According to r²SCAN+rVV10, a single F adatom on bare CoSi2(111), ending in a Si-Co-Si trilayer has a d(ad–Si), shortest, most stable site of 1.61 Å, a height above the topmost atom of the clean surface at the most stable adsorption site of 1.53 Å, a Bader charge at the lowest-energy site of -0.87 e and a Hirshfeld spin moment (absolute value) of the adsorbed atom at its global-minimum adsorption site of 0.00 μB.